{"formula": "wurtzite AlN", "case": "magnesium substitutional on aluminum, charge 0, spin 1/2, about C3v symmetry, nucleus: Al with 4 N at 1.89 to 1.90 Å, 4.24 Å from the atom with the most spin, mean of 6 alike", "xc": "HSE06", "remark": "the isotropic part lacks core polarization", "principal ²⁷Al hyperfine coupling of smallest magnitude [MHz]": -0.14, "principal ²⁷Al hyperfine coupling of second-largest magnitude [MHz]": -1.56, "largest-magnitude principal value of the ²⁷Al hyperfine tensor [MHz]": -1.77}
{"formula": "θ-Al₂O₃", "case": "aluminum–oxygen divacancy, charge +1, spin 1, on the Al site with 4 O at a mean 1.77 Å and the O site with 3 Al at a mean 1.83 Å, about C1 symmetry, nucleus: Al with 6 O at 1.82 to 1.95 Å, part of the defect, 3.57 Å from the atom with the most spin", "xc": "HSE06", "remark": "the isotropic part lacks core polarization", "principal ²⁷Al hyperfine coupling of smallest magnitude [MHz]": -11.8, "principal ²⁷Al hyperfine coupling of second-largest magnitude [MHz]": -12.6, "largest-magnitude principal value of the ²⁷Al hyperfine tensor [MHz]": -13.1}